r2SCAN meta-GGA run on V7Ir [I4/mmm, #139] finished: interband ε2 (0.5 eV) = 112, interband ε2 (0.75 eV) = 68, interband ε2 (1 eV) = 45, interband ε2 (1.25 eV) = 38, interband ε2 (1.5 eV) = 35, interband ε2 (2 eV) = 30
r2SCAN meta-GGA run on Sc3Hf [Imm2, #44] finished: volume = 24 Å³/atom
r2SCAN+rVV10 run on ScGaTe3 [Pnma, #62] finished: electron effective mass = 0.67 m_e
r2SCAN meta-GGA run on Na2Pd3O7 [P-1, #2] finished: mean Bader basin volume (Na) = 8.9 Å³, mean Bader basin volume (Pd) = 11.3 Å³, mean Bader basin volume (O) = 14.4 Å³
HSE06 hybrid DFT run on LiUBr2Cl4 [C2, #5] finished: theoretical least direct gap = 2.94 eV
r2SCAN+rVV10 run on KSmGeSe4 [P21] finished: bulk over shear modulus = 1.71, longitudinal sound speed = 3.08 km/s, transverse sound speed = 1.77 km/s, mean sound speed = 1.97 km/s, Debye temperature = 191 K, minimum lattice thermal conductivity = 0.39 W/(m K)
r2SCAN meta-GGA run on Pd8AgBi2 [C2/m, #12] finished: mean Bader charge (Pd) = -0.17 e, mean Bader charge (Ag) = 0.13 e, mean Bader charge (Bi) = 0.62 e
r2SCAN meta-GGA run on YRh2In [P4/mmm, #123] finished: reflectance (450 nm) = 49 %, reflectance (550 nm) = 58 %, reflectance (633 nm) = 56 %, reflectance (650 nm) = 56 %
HSE06 hybrid DFT run on CaSnVF6 [P-31c, #163] finished: theoretical band gap = 2.9 eV
r2SCAN meta-GGA run on Y3Rh2Si2 [Pbcm, #57] finished: shear modulus = 46.1 GPa, Young's modulus = 120 GPa, Poisson ratio = 0.30, density = 6.18 g/cm³, hydrostatic bulk modulus = 100 GPa, universal anisotropy index = 0.23
r2SCAN+rVV10 run on Fr4HgSb2 [R-3m, #166] finished: nearest neighbours (Hg–Sb) = 2.66 Å, nearest neighbours (Fr–Sb) = 3.85 Å, nearest neighbours (Fr–Hg) = 3.98 Å
r2SCAN meta-GGA run on Y2MgCo5B2 [P4/mbm, #127] finished: magnetic moment = 0.0 μB/atom